Simulation summary

Within PBEsol, Hf substituting for Ga (4-fold site) in Ca2Ga2O5 (Ima2) (1 in 8) is found to have a ΔE_sub of -1.50 eV. the CoAl3(100) surface (P4_2/mnm, tetragonal) (film thickness 15.5 Å) was studied in LDA (remark: doubtful: it includes the strain energy of another functional's geometry), where its γ_surf equals 2.19 J/m2. Within HSE06, Zn-site In in BaAuZn2Si (I4mm, tetragonal) (1 in every 10 substituted) is found to have an electronic density of states near the Fermi level (within about 0.4 eV) of 0.314 states/eV per atom. Within v2-sregTM, a two-dimensional structure of IrSnSe4 (C2/m, monoclinic) (number of layers: 1) is found to have an electronic density of states near the Fermi level (within about 0.2 eV) of 0.820 states/eV per atom. Ta3V2Mo3 (Immm, orthorhombic) was studied in PBEsol (remark: without LO-TO splitting), where its highest-frequency Γ mode without LO–TO splitting equals 282 cm⁻¹. Within HSE06, Ca-site Y in Ca2LaAgF8 (I4/mmm, tetragonal) (1 in every 4 substituted) (remark: doubtful: it includes the strain energy of another functional's geometry) is found to have a ΔE_sub of 1.10 eV. the LaTi2Ga4(101) surface (I4/mmm, tetragonal) (film thickness 12.7 Å) was studied in LDA (remark: doubtful: it includes the strain energy of another functional's geometry), where its γ_surf equals 1.45 J/m2. HfTaGa (Ima2) was studied in PET-OMat-S (machine-learned potential), where its bulk modulus B0 equals 147 GPa. A neutral Ca antisite on the La site in CaLaPt4Sn2 (P-6m2, hexagonal) (cell size N_atoms = 32) was studied in r²SCAN, where its avg. 1NN radial relaxation around the defect (+ outward, − inward) equals -0.009 Å and its maximum atomic displacement in the host lattice equals 0.094 Å. Within r²SCAN, a neutral interstitial He atom in SrPtWO6 (P312, trigonal) (27 atoms per supercell, pure elements as reference) is found to have an E_f of 0.46 eV. the Hf2Ni2Zn3(100) surface (C2/m, monoclinic) (film thickness 4.1 Å) was studied in LDA, where its E_vac − EF equals 3.67 eV. A neutral C interstitial in Ni7B3 (P63mc) (40-atom cell, Ni-rich) was studied in r2SCAN+rVV10, where its E_f equals 2.29 eV. Within HSE06, the Y3NiAl3Ge2(10-10) surface (P-62m, hexagonal) (film thickness 6.0 Å) is found to have an E_vac − EF of 3.40 eV. Ir substituting for Pt in YPt2B (P3212) (1 in 18) was studied in TM (remark: doubtful: it includes the strain energy of another functional's geometry), where its ΔE_sub equals 0.49 eV. the Ca2CrN3(100) surface (P-1, triclinic) (film thickness 4.7 Å) was studied in HSE06, where its ionization potential equals 3.22 eV. Within PET-MAD-S 1.6 (machine-learned potential), YHf4Ru5 (P4/mmm, tetragonal) is found to have a volume per atom of 17.6 Å³/atom. A neutral Si vacancy defect in titanium orthosilicate (TiSiO4) (F-43m, cubic) (cell size N_atoms = 24) was studied in LDA, where its total magnetization of the cell equals 4 Bohr magnetons and its maximum local spin moment equals 0.521 Bohr magnetons. Within SOGGA, a neutral B vacancy defect (site 2 of 6) in B8N3P4As (Pmm2, orthorhombic) (64 atoms per supercell, pure elements as reference) (remark: doubtful: it includes the strain energy of another functional's geometry) is found to have an E_f of 1.93 eV. Within optB88-vdW, PdBr3 (C2/m, monoclinic) is found to have a volume per atom of 27.3 Å³/atom. The (11-20) surface of NaBeP (P63/mmc) (3.7 Å film) was studied in r²SCAN, where its ionization potential equals 4.22 eV. Within PBEsol+DMFT, Ba-site Sr in 2H-barium nickel trioxide (1 in every 6 substituted) is found to have a maximum PM-phase persistent d-shell moment of 0.000 Bohr magnetons and a largest equal-time local magnetic moment of any d shell of 1.181 Bohr magnetons. Within PBEsol, Sr2MgP2 (Cmc2_1, orthorhombic) is found to have an aggregate shear-wave velocity VS of 3.003 km s⁻¹ and a θD from elastic constants of 333.7 K. Within optB88-vdW, a neutral Cu vacancy in Nb2CuZn3 (P63/mmc) (36-atom cell) is found to have an electronic density of states near the Fermi level (within about 0.4 eV) of 0.868 states/eV per atom. Within HSE06, a neutral In vacancy defect (site 2 of 5) in Ag3In5Sn (Cm, monoclinic) (cell size N_atoms = 27) is found to have an electronic density of states near the Fermi level (within about 0.4 eV) of 0.368 states/eV per atom.